DFT results

Formula & Space group & Case & measured & Functional & Remark & Surface energy σ [J/m²] \\
\hline
InN4Sc3 & R-3m & (11-20)-oriented surface, 4.8 Å thick & - & WC & doubtful: it includes the strain energy of another functional's geometry & 2.86 \\
AsIn2N & P3m1 & (11-20)-oriented surface, 3.9 Å thick & - & PBEsol & - & 0.31 \\
CoNiSi4 & R-3m & (11-20)-oriented surface, 7.5 Å thick & - & PET-OMat-S (machine-learned potential) & - & 1.46 \\
Al4BSb5 & Imm2 & (100) surface, 4.2 Å film & - & PET-MAD-S 1.6+D3(BJ) (machine-learned potential) & - & 0.68 \\
AsGa4PSb2 & Cm & (010)-oriented surface, 4.1 Å thick & - & PET-OMat-S (machine-learned potential) & - & 0.39 \\
MgO2Zn & P3m1 & (11-20)-oriented surface, 6.5 Å thick & - & r²SCAN & doubtful: it includes the strain energy of another functional's geometry & 1.34 \\
Ag2Al5Cu3 & C2/m & (010)-oriented surface, 6.2 Å thick & - & PBE+D3(BJ) & doubtful: it includes the strain energy of another functional's geometry & 1.61 \\
hafnium titanate (HfTiO4) & I41md & (110)-oriented surface, 4.7 Å thick & - & MACE-MPA-0 (machine-learned potential) & - & 0.80 \\
CClLa2 & R-3m & (11-20)-oriented surface, 7.6 Å thick & - & PBEsol & - & 1.01 \\
karrooite (MgTi2O5) & Cmcm & (001) surface, 5.0 Å film & - & rigid-ion Morse (force field) & - & 1.44 \\
C4NbTa3 & P4/mmm & (110)-oriented surface, 4.5 Å thick & - & PET-MAD-S 1.6 (machine-learned potential) & - & 1.83 \\
antifluorite potassium telluride & - & (111)-oriented surface, 19.0 Å thick & - & r²SCAN & - & 0.16 \\
BaHfTe3 & Pnma & (100) surface, 4.0 Å film & - & PBEsol & - & 0.68 \\
low quartz (silica) & - & (0001)-oriented surface, 9.2 Å thick & SiO2 (quartz, P3121): mean surface energy = 0.78 J/m² (powder) & vdW-DF & - & 2.37 \\
NbW2 & I4/mmm & (001) surface, 14.5 Å film & - & PBEsol & doubtful: it includes the strain energy of another functional's geometry & 4.60 \\
AgAuNb2Sc2 & Cm & (010)-oriented surface, 4.5 Å thick & - & PET-OMat-S (machine-learned potential) & - & 1.51 \\
NiAl3 & Pnma & (010) surface, 11.0 Å film & - & PBEsol & - & 1.71 \\
B1 lanthanum phosphide & - & (110)-oriented surface, 12.7 Å thick & - & PBE & doubtful: it includes the strain energy of another functional's geometry & 1.19 \\
GaBNSb & P3m1 & (11-20) surface, 6.9 Å film & - & PBE & doubtful: it includes the strain energy of another functional's geometry & 0.23 \\
FeB-type NiY & Pnma & (010)-oriented surface, 10.3 Å thick & - & PBE & - & 1.27 \\
FeMn & P4/mmm & (110)-oriented surface, 5.1 Å thick & - & MACE-MPA-0 (machine-learned potential) & - & 2.73 \\
CoNiPt & I4mm & (110)-oriented surface, 7.4 Å thick & - & PBEsol & - & 2.48 \\
Fe2Co & Fmmm & (010) surface, 6.0 Å film & - & PBEsol & - & 2.71 \\
Co2Fe3 & R-3m & (0001)-oriented surface, 8.2 Å thick & - & PBE & - & 2.62 \\
Cu3Fe & P4/mmm & (110)-oriented surface, 7.2 Å thick & - & LDA & doubtful: it includes the strain energy of another functional's geometry & 2.51 \\
AgSe & C2/c & (010)-oriented surface, 8.2 Å thick & - & PBE & doubtful: it includes the strain energy of another functional's geometry & 0.52 \\
rock-salt quicklime & Fm-3m & (001)-oriented surface, 7.2 Å thick & CaO (Fm-3m): mean surface energy = 1.31 J/m² (296 K, total surface energy, heat of solution) & PBE+D3(BJ) & - & 1.11 \\
InGaP2 & P3m1 & (11-20) surface, 8.0 Å film & - & PBEsol+D3(BJ) & doubtful: it includes the strain energy of another functional's geometry & 0.93 \\
titanium disulfide (TiS2) & Pca21 & (110)-oriented surface, 12.7 Å thick & - & PET-MAD-S 1.6 (machine-learned potential) & - & 0.34 \\
WC-type niobium nitride & - & (11-20)-oriented surface, 8.9 Å thick & - & PBE & - & 2.88 \\
AuInNiSn & P3m1 & (11-20)-oriented surface, 6.2 Å thick & - & r²SCAN & doubtful: it includes the strain energy of another functional's geometry & 0.97 \\
Pb2Pd & I4/mcm & (101)-oriented surface, 9.1 Å thick & - & LDA & doubtful: it includes the strain energy of another functional's geometry & 0.80 \\